1. aqueous [VF2(H2O)4], octahedral, quartet: ωB97M-V/SMD//B3LYP-D4 with 12 explicit outer waters total intrinsic atomic orbital (IAO) charge on the outer waters 0.05 e
2. α-cristobalite SiO₂(101) surface with 4.9 single silanols/nm², etch step (*O)2TiF2 + HF(g) → (*O)TiF3 + *OH (HF breaking the Ti-O back bond; once the site has reacted with 1 HF; Ti in place of the reacting Si atom; the site also has a dative bond to *OH), in-plane cell area of 1.63 nm²: HSE06-D3(BJ)//r²SCAN+rVV10 (remark: not checked against measurements) pre-reaction adsorption energy (negative = favorable) -0.67 eV, ΔE (separated reactants → product) -0.34 eV
3. gaseous Mo(OH)2F2: PW6B95-D3(BJ)//ωB97X-D3(BJ) (remark: the singlet is spin-contaminated, so the true gap may be twice this) ΔE_ST (singlet minus triplet) 32.6 kJ mol⁻¹
4. beta-Si₃N₄ in P6₃/m, no. 176, iridium dopant on a silicon site (Ir_Si), net spin moment: 2 μB for charge -1, 1 μB for charge -2: DD-r²SCAN (remark: the spin is unsure; such values missed their lab check) vertical emission energy for radiative capture of an electron by the defect in charge state -1 1.59 eV, vertical optical ionization energy, electron to the conduction band, initial charge state -2 3.23 eV, vertical emission energy for radiative hole capture at charge state -2 3.72 eV, E_opt (vertical), hole photoionization to the valence band from charge -1 5.36 eV